DFT results

According to r²SCAN, θ-CuAl2 with Ta substituted on Cu sites at the (101)[010] symmetric tilt grain boundary (on a Cu site at a distance of 1.3 Å from the grain boundary plane, 1 solute atom per 0.92 nm² of boundary) (remark: not checked against measurements; a lower structure of the clean boundary exists; the solute relaxes over 1 Å off that site) has a segregation energy from a substitutional site in bulk CuAl2 (negative if bound) of -0.72 eV.